Simulation summary

amorphous SiO2 with 4.1 OH per nm², Al atom (bonded to 2 C and Cl, and to O of the surface) of intact adsorbed AlMe2Cl, coverage 0.69 per nm²
functional: HSE06 ΔSCF on r²SCAN+rVV10 geometries
remark: not checked against measurements; one small patch, and a learned potential made the glass; the surface is metastable, as it has a lower form
core-level Al 2p3/2 binding-energy shift (relative to Al bonded to 2 C and Cl in gaseous AlMe2Cl): -1.62 eV

the gas-phase dissociation SiF2(NiPr2)⁺ → SiF2 + NiPr2⁺ (rearranged)
functional: ωB97M-V//ωB97X-D3(BJ)
remark: not checked against measurements
dissociation energy at 0 K: 0.33 eV

pseudomorphic Hf overlayer on single-layer WS₂
functional: rev-vdW-DF2
remark: the same calculation in r2SCAN+rVV10 missed its lab check on wetting
energy per atom to add monolayer 1 from the unstrained bulk metal (negative if it wets): 1.23 eV
energy per atom to add monolayer 2 from the unstrained bulk metal: -0.27 eV
energy per atom to add monolayer 3 from the unstrained bulk metal: 0.03 eV
change in surface energy from the first monolayer, against the bulk metal: 2.26 J/m²
binding energy per atom of the first monolayer against free atoms (positive if bound): 5.25 eV

L12 Al3Sc (Pm-3m), Ga on Al's site
functional: RPBE
remark: not checked against measurements
lowest principal value of the elastic dipole (positive if it expands the crystal): -0.2 eV
middle principal value of the elastic dipole (positive if it expands the crystal): -0.2 eV
highest principal value of the elastic dipole (positive if it expands the crystal): 0.1 eV